TiPd2 (#139), (001)-oriented surface, 4.3 Å film
functional: PBEsol
vacuum work function: 4.9 eV

Cu2Al3 (#164)
functional: OFR2
DOS near EF (about ±0.4 eV): 0.256 states/eV per atom

NiCu6Al (#123), substitutional platinum on the copper site (Pt_Cu) (next to 2 Al, 8 Cu and 2 Ni), 1 in 24
functional: r2SCAN
cell parameter a: 3.631 Å
c-axis lattice parameter: 7.104 Å
mean dopant–neighbour distance over the 12 closest atoms: 2.587 Å
relative variation of the volume per atom: 1.230 %

MnFeGe (#59), substitutional aluminum on the iron site (Al_Fe), 1 in 8
functional: r2SCAN
cell parameter a: 3.164 Å
b-axis length: 3.902 Å
c-axis lattice parameter: 6.577 Å
mean dopant–neighbour distance over the 10 closest atoms: 2.589 Å
relative variation of the volume per atom: 1.201 %

Sr2Ni4SnSb3 (#115)
functional: HSE06
DOS near EF (about ±0.4 eV): 0.427 states/eV per atom

U2PN2 (#164), substitutional selenium on the phosphorus site (Se_P), 1 in 6
functional: HSE06
spin polarization ratio near the Fermi energy: 93.18 %
net spin magnetic moment per cell: 19 Bohr magnetons
largest local spin magnetic moment μ_spin: 1.282 Bohr magnetons

Ge3Si5C6 (#1)
functional: r2SCAN+SOC
DOS near EF (about ±0.4 eV): 0.102 states/eV per atom

AlCl3 (#148), 2D form, 1 layer
functional: rVV10
conduction-band effective mass: 1.46 mₑ

BaMgAuZn (#160), neutral gold-site vacancy (V_Au), 32-atom cell
functional: r2SCAN
DOS near EF (about ±0.4 eV): 0.596 states/eV per atom

LaPt2Al3 (P6/mmm), neutral Pt-on-Al antisite, 36-atom cell, from the pure elements
functional: PBEsol
defect formation enthalpy ΔHf: -0.4 eV

CaMnCl4 (#10), 2D form, 1 layer
functional: r2SCAN+rVV10
formation energy: -2.2 eV/atom

Pd2Ag5 (#2), neutral silver-site vacancy (V_Ag) (next to 6 Ag and 6 Pd), 28-atom cell
functional: r2SCAN+SOC
DOS near EF (about ±0.4 eV): 0.276 states/eV per atom

Sc4Ga2O (I4/mmm)
functional: r2SCAN+D3(BJ)-ATM
cell volume per atom: 18 A^3/atom

PtPd4InGe (#123), substitutional silver on the platinum site (Ag_Pt), 1 in 4
functional: PET-OMat-S (machine-learned potential)
energy of substitution: 0.2 eV

Sr6Pt2Au (#162), (11-20)-oriented surface, 11.1 Å film
functional: r2SCAN+SOC
vacuum work function: 2.6 eV

TiSnTaS6 (#8), 2D form, 2 layers
functional: rev-vdW-DF2
vacuum work function: 5.8 eV

TaGe (#198), (001)-oriented surface, 10.2 Å film
functional: r2SCAN+SOC
vacuum work function: 4.2 eV

Cu4Ge2SeSTe4 (#8)
functional: optPBE-vdW
computed band gap: 0.0 eV

211 MAX phase Ti2AlC, substitutional calcium on the titanium site (Ca_Ti), 1 in 16
functional: HSE06
energy of substitution: 3.8 eV

Na5HCl4 (R-3m), (11-20) surface, 7.8 Å film
functional: PBEsol+D3
CBM depth below vacuum: 1.3 eV

Sc4Rh2PdZn (#166), neutral rhodium-on-palladium antisite (Rh_Pd), 32-atom cell, from the pure elements
functional: GAM
remark: doubtful: it includes the strain energy of another functional's geometry
defect formation enthalpy ΔHf: -0.5 eV

In4GaAs3N2 (#12)
functional: PET-MAD-S 1.6 (machine-learned potential)
formation energy: 0.1 eV/atom

Fr2ZnF4 (#139), substitutional oxygen on the fluorine site (O_F) (next to 1 Zn), 1 in 20
functional: r2SCAN
net spin magnetic moment per cell: 1 Bohr magnetons
largest local spin magnetic moment μ_spin: 0.812 Bohr magnetons

antifluorite K2Po, (111)-oriented surface, 14.3 Å film
functional: HSE12
computed band gap: 2.5 eV

rock-salt InP (#225)
functional: LDA
computed band gap: 0.0 eV
expt.: InP (F-43m): band gap = 1.35 eV (300 K)

Sc3SiSe (#11)
functional: mBEEF
DOS near EF (about ±0.2 eV): 0.873 states/eV per atom

ThOs2 (Fd-3m), neutral Os vacancy, 24-atom cell
functional: HSE06
DOS near EF (about ±0.4 eV): 0.726 states/eV per atom

Ru5Ni2Al7 (#123)
functional: LDA
remark: doubtful: it includes the strain energy of another functional's geometry
formation energy: -0.7 eV/atom

Sn2Ge3 (#12), substitutional phosphorus on the germanium site (P_Ge) (site 2 of 3), 1 in 18
functional: PBEsol
cell parameter a: 7.411 Å
b-axis length: 4.276 Å
c-axis lattice parameter: 17.51 Å
mean dopant–neighbour distance over the 4 closest atoms: 2.487 Å
relative variation of the volume per atom: -0.167 %

A15 V3Ge (#223), substitutional beryllium on the germanium site (Be_Ge), 1 in 8
functional: TM
remark: doubtful: it includes the strain energy of another functional's geometry
energy of substitution: 2.1 eV

Ti3Pt4Si4 (#12), neutral platinum-on-titanium antisite (Pt_Ti) (13-fold site), 33-atom cell, from the pure elements
functional: r2SCAN+SOC
remark: doubtful: it includes the strain energy of another functional's geometry
defect formation enthalpy ΔHf: 1.8 eV

kotulskite (PdTe) (P63/mmc), Cl substituting for Te, 1 in 16
functional: PBEsol
DOS near EF (about ±0.4 eV): 0.524 states/eV per atom